[r²SCAN] W3Nb (space group Pm-3m), in the unit cell of NbIr3: density of states within about 0.2 eV of the Fermi level = 1.196 states/eV per atom, mean Fermi velocity = 4.118 10⁵ m/s
[PET-OMAD-S (machine-learned potential)] Ru3Ag (space group P4/mmm): energy of formation = 0.37 eV/atom